DFT results

With hybrid DFT (HSE06), we obtain for PbSiC2 (P3m1) a calculated E_g (direct) of 1.195 eV.
Calculations on TiTaC (P3m1) with DFT-PBE (remark: doubtful: the cell is unstable against strain in DFT) yield an elastic constant C11 of 403.1 GPa, an elastic constant C12 of 100.1 GPa, an elastic constant C13 of 86.33 GPa, an elastic constant C33 of 377.4 GPa and an elastic constant C44 of -55.64 GPa.